Calculated properties

Crystal, Symmetry, System, Theory, Remark, "log₁₀ K_pair at 100 °C (dilute-limit equilibrium ratio of pair concentration to the product of isolated-solute concentrations, all per host atom)", "log₁₀ K_pair at 400 °C (dilute-limit equilibrium ratio of pair concentration to the product of isolated-solute concentrations, all per host atom)"
Mo, Im-3m, "C-H pair (interstitial C and interstitial H), 108-site supercell", RPBE on rescaled r2SCAN geometries, "not checked against measurements; the interaction reaches far, so further shells and periodic images may matter; only an order of magnitude, with no vibrational entropy", 1.8, 1.3
Al, No. 225, "substitutional-interstitial Co-N pair (Co on the Al site), 108-site supercell", r²SCAN, "not checked against measurements; may not be converged with the k-mesh; only an order of magnitude, with no vibrational entropy", 1.4, 1.2